Calculated properties

formula & symmetry & case & theory & remark & result \\
\hline
cubic perovskite SrFeO$_{3}$ & Pm-3m & Sr-site Ta, substituted fraction x = 1/7 & HSE & - & net spin magnetic moment per cell 31 μ_B; highest spin magnetic moment among all atomic sites 3.913 μ_B \\
(110)-oriented cubic TaIrGe surface & F-43m & 6.3 Å thick film & HSE & - & work function 4.5 eV \\
rhombohedral TiSn$_{3}$S$_{7}$Se & R3m & Sn-site Bi, substituted fraction x = 1/6 & r²SCAN & - & cell parameter a 7.499 Å; c-axis length 17.55 Å; ⟨d⟩ from the doped site to its 6 NNs 2.737 Å; volume change per atom 2.147 % \\
hexagonal Y$_{3}$CuAl$_{3}$Ge$_{2}$ & P-62m & - & DFT-LDA & doubtful: it includes the strain energy of another functional's geometry & ΔH$_{f}$ -0.7 eV atom⁻¹ \\